| compound | theory | bond dissociation enthalpy at 298 K [kJ/mol] | reaction entropy at 298 K and 1 bar [J/(mol K)] |
|---|---|---|---|
| the gas-phase reaction Ta(CF3)Cl4 → Ta(CF3)Cl3 + Cl | PBE0-D3(BJ) | 362.1 | 149 |